Computed values

SiH3 on the (110) surface of molybdenum precovered with 2.7 N(CH3)2 species per nm², in-plane cell area 1.12 nm² | optB88-vdW//rev-vdW-DF2 (remark: the same calculation in rev-vdW-DF2 missed its lab check on clean surfaces) | formation energy (against SiH4(g) and H2(g)): -2.05 eV | change in adsorption energy from the clean surface (positive if weaker): -0.09 eV
interstitial Cl in amorphous In-Ga oxide (In:Ga = 1:1), at a site where it rests at charge -1 as a chloride ion, with Cl bonded to Ga at 2.51 Å, In at 2.74 Å, In at 2.79 Å, Fermi level at the conduction band minimum, against ½Cl2 | DD-PBE0 (remark: a learned potential made the glass; not checked against measurements; one site in one model) | formation energy (charge -1): -0.71 eV